## hexagonal perovskite Ba$_{3}$MgIr$_{2}$O$_{9}$
r²SCAN results
elastic shear modulus: 59 GPa
Young's modulus E: 152 GPa

## YZrSn (I4/mmm)
r²SCAN results
largest atom-resolved magnetic moment: 0.67 μ_B
saturation magnetization: 0.22 T
abs(P(E$_{F}$)): 12 %
ferromagnetic stabilization energy relative to the lowest competing magnetic order: 34 meV per magnetic atom

## Zr-Mn-Zn compound Zr$_{6}$MnZn$_{5}$ (Immm)
r2SCAN, from the optical spectrum results
Drude plasma frequency: 2.36 eV

## Li3LuBr6 (C2)
r²SCAN results
formation energy per atom: -1.87 eV atom⁻¹

## BaSrZrSnO6 (F-43m)
G0W0 from r2SCAN (with r2SCAN's spin-orbit coupling added) results
calculated direct QP gap (G₀W₀+SOC): 6.52 eV
calculated G0W0+SOC direct–fundamental gap difference: 0.00 eV

## GeSi2O6 (C2/c)
r²SCAN results
electronic dielectric constant: 2.36
wavenumber of the lowest optical phonon at the Γ point: 27 1/cm
max. Gamma-point phonon frequency (incl. LO/TO splitting): 1211 1/cm

## Gd2Mo3O12 (C2/c)
r2SCAN+U results
calculated band gap: 3.63 eV

## lithium titanium oxide (Li$_{8}$TiO$_{6}$) (P6$_{3}$cm)
Boltzmann equation in r2SCAN results
r2SCAN coherence fraction κ$_{C}$/(κ$_{P}$ + κ$_{C}$) at 300 K: 12.9 %
lattice thermal conductivity anisotropy ratio κ$_{max}$/κ$_{min}$ at 300 K (BTE, r2SCAN): 1.01
minimum over directions of the lattice thermal conductivity κ$_{l}$ at 300 K from r2SCAN Boltzmann transport: 6.25 W m-1 K-1
mean phonon Γ/ω (r2SCAN, 300 K): 2.8 %
orientation-averaged phonon thermal conductivity at 300 K from r²SCAN Boltzmann transport calculations: 6.28 W m-1 K-1

## Mg$_{2}$ZnBN$_{3}$ (P6$_{3}$/mmc)
AMSET without the carriers' screening of phonons (r2SCAN's bands fitted to HSE06's, with spin-orbit coupling) results
fraction of hole scattering due to polar phonons in the pure crystal at 600 K: 95 %
ratio of the maximum p-type power factor along the best axis to the worst-axis power factor at the same carrier concentration (AMSET, 600 K): 1000
peak thermoelectric power factor (PF) for holes along the most favorable axis calculated with AMSET at 600 K: 10.3 μW/(cm K²)
electrical conductivity σ computed with AMSET for 10¹⁹ cm⁻³ hole doping at 600 K: 11 S/cm
hole mobility at p = 10¹⁹ cm⁻³ and 600 K (AMSET): 7 cm²/Vs

## Ba-Au-Al compound BaAu$_{4}$Al$_{4}$ (I4/m)
r²SCAN results
formation energy per atom: -0.64 eV atom⁻¹

## NbI2Cl2 (Immm)
r2SCAN+rVV10 results
V/N: 30.2 A^3/atom

## Zn$_{2}$Sn$_{2}$AsP$_{3}$ (C2)
r2SCAN, of the electrons alone, at long wavelengths results
birefringence magnitude: 0.044
index of refraction (n): 3.344

## sodium lithium zinc oxide (NaLiZn$_{3}$O$_{4}$) (Cm)
DD-r2SCANH with spin-orbit coupling results
calculated band gap: 4.33 eV

## strontium indium nitride (Sr$_{7}$In$_{3}$N$_{2}$) (Cmmm), wavelength: 555, thickness: 200
PBEsol results
plasma energy (minimum over polarisation directions): 1.85 eV
ratio of the second-largest to the largest principal plasma energy: 0.75
555 nm reflectivity: 44 %
plasmonic figure of merit −ε′/ε″ at 555 nm: 0.00
L* value: 72.5
a* (redness/greenness): 1

## GeSiS4 (I-4)
r²SCAN results
bulk modulus K: 27 GPa

## lanthanum indium telluride (La$_{3}$InTe$_{6}$) (Cmc2$_{1}$)
r2SCAN+rVV10 results
crystal density: 5.88 g/cm³
decomposition energy (negative if stable): 40 meV per atom
atomisation energy per atom: 4.52 eV atom⁻¹